Calculated properties

Compound & Symmetry & System & Functional & Remark & Result \\
\hline
Y$_{2}$Sc$_{2}$SeS$_{3}$ & Pm & - & MACE-MPA-0 (machine-learned potential) & - & compression modulus 82 GPa \\
CrTiSi$_{3}$C$_{5}$ & P3m1 & - & LDA & - & largest on-site spin moment 1.779 Bohr magnetons \\
LaAlIn$_{2}$O$_{6}$ & R$\bar{3}$ & - & r²SCAN & - & static k value 13.6 \\
ordered Sn$_{0.4}$Si$_{0.6}$ & C2/m & - & r²SCAN & without LO-TO splitting & highest optical phonon frequency at Γ 480 1/cm \\
SbN$_{9}$ & R$\bar{3}$ & under an applied pressure of 2 GPa & optB86b-vdW & - & theoretical electronic band gap 2.58 eV \\
TaW$_{2}$N$_{3}$ & R32 & - & HSE06 & - & mean density of states in a window of roughly ±0.2 eV centred on E$_{F}$ 0.386 states/eV per atom \\
Na3N & Pm-3m & - & rev-vdW-DF2 & - & formation enthalpy 0.17 eV atom⁻¹ \\
Cs$_{2}$BaCa$_{2}$Se$_{4}$ & C2/m & - & GGA-PBEsol & - & Hill shear modulus 8.55 GPa; E$_{VRH}$ 21.88 GPa; highest phonon frequency at q = 0 for the cell used in the calculation 258.0 1/cm; Poisson's ratio from the Hill-averaged bulk and shear moduli 0.279; longitudinal sound velocity v$_{l}$ (polycrystalline) 2.670 km/s; polycrystalline shear wave velocity 1.478 km/s \\